Calculated properties

crystal & space group & functional & result \\
\hline
Si$_{3}$GeS$_{8}$ & I$\bar{4}$2m & rVV10 & orientationally averaged effective hole mass (harmonic average) 0.977 m0; G$_{H}$ 19.60 GPa; E$_{Hill}$ 49.88 GPa; highest Gamma-point phonon wavenumber of the calculated cell 603.3 cm-1; mixing energy relative to GeS$_{2}$ and SiS$_{2}$ in the P42/nmc structure -0.099 meV per atom; Poisson's ratio (Voigt–Reuss–Hill average) 0.272 \\
La$_{2}$OS$_{2}$ & Ibam & DFT-LDA & orientationally averaged effective hole mass (harmonic average) 0.635 m0 \\